Simulation summary

Formula & Case & Method & Remark & E$_{t}$ − E$_{V}$ (+2/+1, ML MoS$_{2}$) [eV] \\
\hline
oxygen-vacancy–nitrogen complex near the interface of amorphous-Al$_{2}$O$_{3}$-capped monolayer MoS$_{2}$ & 1.5 Å into the a-Al$_{2}$O$_{3}$ from interface 1 & TASK & one site in one model; the glass itself may hold the carrier; includes a wider rearrangement of the stack; the defect moves or rebonds away from this site; its depth differs with its charge; the same calculation in HSE06 missed its lab check & 0.30 \\